amorphous In-Ga oxide (In:Ga = 1:5), Ga atom (neighbours O at 1.79, 1.83 and 1.87 Å; H at 1.64 Å; nearest metal Ga at 3.04 Å; 1.64 Å from the defect) at an O vacancy holding one H (charge +1; as H on metal; the missing O was bonded to 1 In and 2 Ga; nearest metals Ga at 1.7 Å, Ga at 1.8 Å, In at 2.6 Å, Ga at 3.3 Å and In at 3.7 Å) by r²SCAN ΔSCF (remark: not checked against measurements; a learned potential made the glass; without the cell's charged background, about 0.2 eV higher per unit of positive charge) => Ga 2p core-level shift (CLS) from the mean Ga binding energy in the pristine film 0.08 eV